Calculated properties

Within GGA-PBE, monoclinic Cl4 Na1 Y1 in P2/c is found to have a volume per atom of 28.8 Å³ per atom.